DFT results

At the RPBE on r2SCAN+rVV10 geometries level, a short-circuited SrMoO<sub>3</sub>/PbTiO<sub>3</sub>/SrMoO<sub>3</sub> (001) capacitor with a tetragonal P4mm film and MoO<sub>2</sub>-terminated electrodes (17 cation layers, PbO-terminated, cubic perovskite SrMoO<sub>3</sub> strained to match the film, abrupt interfaces, single domain) (remark: the same calculation in r2SCAN+rVV10 missed its lab check; sensitive to the k-mesh; carriers spilled into the film in r2SCAN+rVV10, so barriers and fields reflect a pinned band edge, not the interface; includes any change in the interface's bonding) shows a switching-induced shift of the electron injection barrier (P away from minus toward the electrode) of 0.86 eV.

At the PBEsol with a finer k-mesh on r2SCAN+rVV10 geometries level, a shorted capacitor of wurtzite Al0.67Sc0.33N (0001) between Pt(111) electrodes (8 cation planes thick, ordered alloy with zigzag chains of the rarer cation, fcc Pt strained to fit the film, abrupt single-domain model, with 2/3 N added for each outermost cation at its top interface, at the top electrode) (remark: the same calculation in r2SCAN+rVV10 missed its lab check; an electrode reconstructed; includes any change in the interface's bonding) shows a switching-induced shift of the electron injection barrier (P away from minus toward the electrode) of 0.10 eV.

According to PBEsol on r2SCAN+rVV10 geometries, the Ag(111)/w-GaN(0001)/Ag(111) capacitor in short circuit (single-domain film of 8 cation layers, abrupt interfaces, fcc-Ag coherently strained to the film) (remark: the same calculation in r2SCAN+rVV10 missed its lab check; includes any change in the interface's bonding) has a switching-induced shift of the electron injection barrier (P away from minus toward the electrode) of 0.79 eV.

According to TASK on r2SCAN+rVV10 geometries, FE PbTiO<sub>3</sub> (tetragonal, P4mm, (001) orientation) between the Rh-terminated faces of two RhAl(001) electrodes shorted together (16 cation planes thick, ending in TiO2 below and PbO above, CsCl-type RhAl strained to fit the film, abrupt single-domain model, at the bottom electrode) (remark: the same calculation in r2SCAN+rVV10 missed its lab check; the electrode is strained by up to 7.8%; carriers spilled into the film in r2SCAN+rVV10, so barriers and fields reflect a pinned band edge, not the interface; includes any change in the interface's bonding) has a switching-induced shift of the electron injection barrier (P away from minus toward the electrode) of 1.58 eV.